First-principles data

* MnCrO<sub>4</sub>(1 1 2) surface (Cmcm, no. 63), top layer O, then O, O and CrO: r2SCAN+U Δz of surface O (positive away from the slab center) 0.27 angstrom
* NbRu(1 0 0) surface (P4/mmm, no. 123), top layer a half-occupied layer of Ru, then Nb: r²SCAN Δz of surface Ru (positive away from the slab center) -0.33 angstrom
* ordered Cd<sub>0.2</sub>Zn<sub>0.8</sub>Se(1110) surface (I-4m2, no. 119), top layer CdZn<sub>4</sub>Se<sub>5</sub>, then CdZn<sub>4</sub>Se<sub>5</sub>: r²SCAN Δz of surface Se (positive away from the slab center) 0.15 angstrom, Δz of surface Zn (positive away from the slab center) -0.51 angstrom, Δz of surface Cd (positive away from the slab center) -0.40 angstrom
* Ba<sub>3</sub>Bi<sub>2</sub>TeO<sub>9</sub>(0001) surface (P-3c1, no. 165), top layer a half-occupied layer of Te, then 3 O: r²SCAN Δz of surface Te (positive away from the slab center) 0.01 angstrom